We ran r²SCAN+rVV10 on La4SrSb5 in Immm and found that its interband ε2 (0.5 eV) is 17, its interband ε2 (0.75 eV) is 10, its interband ε2 (1 eV) is 10, its interband ε2 (1.25 eV) is 9.7, its interband ε2 (1.5 eV) is 8.5 and its interband ε2 (2 eV) is 7.1.
When OsNaO4 in I41/a is calculated with DFT (r2SCAN), the distance to the next valence band of its spin is 2.81 eV.
We ran r²SCAN+U on CaInCr2O8 in I-4m2 and found that its density is 4.14 g/cm³.
We ran DFT (r2SCAN) on In3Ni2Ba2 in C2/m and found that its interband ε2 (3 eV) is 10 and its interband ε2 (5 eV) is 5.9.
We ran hybrid DFT (HSE06) on TaMgBiO5 in Pbca and found that its calculated least direct gap is 4.45 eV, its calculated band gap with spin-orbit coupling is 3.98 eV and its calculated least direct gap with spin-orbit coupling is 4.09 eV.
We ran r²SCAN+rVV10 on SrAl in R-3m and found that its plasma frequency is 2.20 eV, its rms Fermi velocity is 4.08 ×10⁵ m/s, its resistivity times mean free path is 44.8 ×10⁻¹⁶ Ω m², its lowest plasma frequency is 1.49 eV, its highest plasma frequency is 2.48 eV and its resistivity times mean free path along best axis is 36.4 ×10⁻¹⁶ Ω m².
When CeTlNa2I6 in R3 is calculated with r²SCAN+U, the other spins edge below the valence band top is 0.18 eV and the other spins edge above the conduction band bottom is 0.89 eV.
When Cd2AgK3F9 in P-3m1 is calculated with hybrid DFT (HSE06), the calculated least direct gap is 1.43 eV.
We ran r²SCAN+U on Ba2NiO6H6 in P21/c and found that its electron density of states mass is 7.4 m_e, its effective density of conduction states at 300 K is 5e+20 per cm³, its distance to the next conduction band of its spin is 0.19 eV, its hole mass is 15 m_e, its hole density of states mass is 12 m_e and its effective density of valence states at 300 K is 1.1e+21 per cm³.
When GaZn3Sc2 in Pmm2 is calculated with DFT (r2SCAN), the states at the Fermi level is 0.51 per eV per atom.
We ran DFT (r2SCAN) on Ba2PdIn7 in P-4m2 and found that its field gradient Vzz (Ba) is -2.81 ×10²¹ V/m², its field gradient's asymmetry (Ba) is 0.46, its quadrupole coupling size (Ba) is 16.0 MHz and its highest NQR line (Ba) is 8.30 MHz.
We ran r²SCAN+rVV10 on Ba2TeSe in Pmmn and found that its distance to the next valence band is 0.00 eV.
When Ba5Al5Sn in P-6m2 is calculated with DFT (r2SCAN), the states at Fermi level with spin-orbit coupling is 0.33 per eV per atom.
When RhZr2Y in Immm is calculated with DFT (r2SCAN), the electrons per atom (filled shells, Y 4d) is 2.1, the band centre from the Fermi level (filled shells, Y 4d) is -2.03 eV, the electrons per atom (filled shells, Zr 4d) is 3.0, the band centre from the Fermi level (filled shells, Zr 4d) is -1.77 eV, the electrons per atom (filled shells, Rh 4d) is 8.3 and the band centre from the Fermi level (filled shells, Rh 4d) is -3.06 eV.
When Pt2Pd2IrFe2 in C2/m is calculated with DFT (r2SCAN), the log moment slope with log volume is 0.62 and the hydrostatic bulk modulus is 217 GPa.
When Rb2GeBr4 in I4/mmm is calculated with r²SCAN+rVV10, the electron density of states mass is 0.89 m_e, the effective density of conduction states at 300 K is 2.1e+19 per cm³, the distance to the next conduction band is 0.00 eV, the hole mass is 0.15 m_e, the hole density of states mass is 0.59 m_e and the effective density of valence states at 300 K is 1.1e+19 per cm³.